First-principles data

GGA-PBE run on monoclinic Ge2 N8 Si3 Sn1 (space group Pm), +1% strain applied along the [001] axis finished: lowest optical phonon at the zone centre (negative if imaginary) = 88.25 cm⁻¹, mean electronic relative permittivity = 5.001, long-wavelength refractive index (mean over directions) = 2.236
LDA run on Hg2ClI (space group I4mm), +2% uniaxial strain along [110] finished: lowest optical phonon at the zone centre (negative if imaginary) = 22.31 cm⁻¹